Simulation summary

- Sr2InIO6 (C2/m): r²SCAN shifted to the HSE06 gap refractive index at 589 nm (nearly perpendicular to the ab plane) 2.51, refractive index at 589 nm (at 4° from a) 2.54, refractive index at 589 nm (along b) 2.55
- Y2MnNiAl4 (Amm2): r²SCAN nearest neighbours (Ni–Al) 2.49 Å, nearest neighbours (Mn–Al) 2.58 Å, nearest neighbours (Y–Ni) 2.86 Å, nearest neighbours (Y–Mn) 2.87 Å
- Pb4Eu3BiO14 (R-3m): r²SCAN sizes of spin moments (with spin-orbit coupling, Eu) 5.98 μB, net spin moment (with spin-orbit coupling) 17.93 μB per formula unit
- Gd2In (P6_3/mmc): r²SCAN interband ε2 (3 eV) 11, interband ε2 (5 eV) 7.8
- Sr6PdZn5 (Cmmm): r²SCAN electrons per atom (filled shells, Pd 4d) 9.7, band centre from the Fermi level (filled shells, Pd 4d) -2.41 eV, electrons per atom (filled shells, Zn 3d) 10, band centre from the Fermi level (filled shells, Zn 3d) -7.22 eV
- Li2MgMn3O8 (P4_332): r²SCAN+U volume 9.8 Å³/atom
- Cu2MoS4 (P-42m): r²SCAN+rVV10 bulk over shear modulus 1.56, longitudinal sound speed 3.79 km/s, transverse sound speed 2.23 km/s, mean sound speed 2.47 km/s, Debye temperature 266 K, minimum lattice thermal conductivity 0.60 W/(m K)
- RbLiB2Br8 (R-3): r²SCAN+rVV10 shifted to the HSE06 gap refractive index at long wavelengths 1.83, electronic permittivity 3.35, refractive index at 589 nm 1.86, birefringence at long wavelengths 0.009, birefringence at 589 nm 0.010, Abbe number 39
- Sc3PdGaAl2Ge2 (Amm2): r²SCAN unscreened plasma energy of free electrons 3.03 eV, least unscreened plasma energy over polarisations 2.56 eV, lowest plasmon 15.73 eV, sunlight absorbed by an opaque piece 48 %, daylight through a 10 nm film 20 %, width of hyperbolic range 0.00 eV
- BaSrZn2O2Te2 (P3m1): r²SCAN distance to the next valence band 0.00 eV
- C21H21OP (R3): r²SCAN+rVV10 bulk over shear modulus 3.04, longitudinal sound speed 3.59 km/s, transverse sound speed 1.72 km/s, mean sound speed 1.93 km/s, Debye temperature 272 K, minimum lattice thermal conductivity 0.88 W/(m K)
- V2Mn3Al (Cmmm): r²SCAN log moment slope with log volume 1.21, hydrostatic bulk modulus 103 GPa